DFT results

compound, symmetry, functional, result
Ba2CeS4, Pbam, r2SCAN + SOC, spin-splitting energy ΔE (VB) 0.00 meV; valence-band spin-splitting strength α_v 0.00 eV Å; energy separation of the spin-split conduction bands 0.00 meV; coefficient α of the linear-in-k spin splitting in the conduction band 0.00 eV Å
Li12UN6, "R-3, rhombohedral", r2SCAN + SOC, spin-splitting energy ΔE (VB) 0.00 meV; valence-band spin-splitting strength α_v 0.00 eV Å; energy separation of the spin-split conduction bands 0.00 meV; coefficient α of the linear-in-k spin splitting in the conduction band 0.00 eV Å
Tl2BaCeCl8, Pmmm, r2SCAN + SOC, spin-splitting energy ΔE (VB) 0.00 meV; valence-band spin-splitting strength α_v 0.00 eV Å; energy separation of the spin-split conduction bands 0.00 meV; coefficient α of the linear-in-k spin splitting in the conduction band 0.00 eV Å
ZnGa3ON3, P1, r2SCAN + SOC, spin-splitting energy ΔE (VB) 0.00 meV; valence-band spin-splitting strength α_v 0.08 eV Å; energy separation of the spin-split conduction bands 0.00 meV
Cs4BiPa3O12, "Im-3m, cubic", r2SCAN + SOC, spin-splitting energy ΔE (VB) 0.00 meV; valence-band spin-splitting strength α_v 0.00 eV Å; energy separation of the spin-split conduction bands 0.00 meV; coefficient α of the linear-in-k spin splitting in the conduction band 0.00 eV Å
potassium scandium diphosphate, "P2_1/c, monoclinic", r2SCAN + SOC, spin-splitting energy ΔE (VB) 0.00 meV; valence-band spin-splitting strength α_v 0.00 eV Å; energy separation of the spin-split conduction bands 0.00 meV; coefficient α of the linear-in-k spin splitting in the conduction band 0.00 eV Å
ordered Ba0.8Ca0.2ZrO3, "P4/m, tetragonal", r2SCAN + SOC, spin-splitting energy ΔE (VB) 0.00 meV; valence-band spin-splitting strength α_v 0.00 eV Å; spin-orbit split-off energy of the conduction band 0.080 eV; energy separation of the spin-split conduction bands 0.00 meV; coefficient α of the linear-in-k spin splitting in the conduction band 0.00 eV Å
K3BiO3, I-43m, r2SCAN + SOC, spin-splitting energy ΔE (VB) 0.00 meV; energy separation of the spin-split conduction bands 0.00 meV